Computed values

HISS predicts that an interstitial O atom close to the interface between SiO2 and 4H-SiC(11-20) (7.4 Å into the 4H-SiC from interface 2, bonded to 1 C + 1 Si at charge 0, bonded to 4 Si at charge -2) (remark: one site in one model; a metastable level in HSE06; the same calculation in HSE06 missed its lab check) has an Et − Ev (-1/-2), 4H-SiC of 1.95 eV.